Simulation summary

According to DFT (r2SCAN), VMoCr2Ge (R3m) has a net magnetic moment of 0.00 μB per atom.
According to DFT (r2SCAN), AlReTa₂ (Fm3̄m, cubic) has a net magnetic moment of 0.00 μB per atom.
At the r²SCAN+rVV10 level, AuKCs₂F₆ (P4/m, tetragonal) shows a net magnetic moment of 0.00 μB per atom.
At the DFT (r2SCAN) level, Pd₃K₂Se₄S₂ (C2/m, monoclinic) shows a net magnetic moment of 0.00 μB per atom.
At the DFT (PBE) level, FeLi₂N (P6/mmm, hexagonal) shows a net magnetic moment of 0.00 μB per atom.
According to DFT (r2SCAN), Ba3BeS4 (I-43m) has a net magnetic moment of 0.00 μB per atom.
At the hybrid DFT (HSE06) level, WNbLiO₆ (P4̄2₁m, tetragonal) shows a net magnetic moment of 0.00 μB per atom.
At the r²SCAN+rVV10 level, Bi₂RbF₇ (Pmmn, orthorhombic) shows a net magnetic moment of 0.00 μB per atom.
According to DFT (PBE), ZrInKS₄ (P2₁/m, monoclinic) has a net magnetic moment of 0.00 μB per atom.
According to HSEsol, Be₄Na₂SiAs₂ (I4/mmm, tetragonal) has a net magnetic moment of 0.00 μB per atom.
At the DFT (r2SCAN) level, Al₈Fe₄Mn (I4/mmm, tetragonal) (remark: the magnetic order is undecided) shows a net magnetic moment of 0.19 μB per atom.
According to DFT (r2SCAN), Mn₄Na₃O₈ (C2/m, monoclinic) has a net magnetic moment of 0.00 μB per atom.
According to r²SCAN+rVV10, NeTl₂Ca₃O₄ (R3̄m, rhombohedral) has a net magnetic moment of 0.00 μB per atom.
According to hybrid DFT (HSE06), TiCa₂GeO₆ (P4/m, tetragonal) has a net magnetic moment of 0.00 μB per atom.
At the DFT (PBE) level, Cs2FeF6 (I4/mmm) shows a net magnetic moment of 0.44 μB per atom.
According to r²SCAN+rVV10, PdCsCl₃ (P6₃/mmc, hexagonal) has a net magnetic moment of 0.00 μB per atom.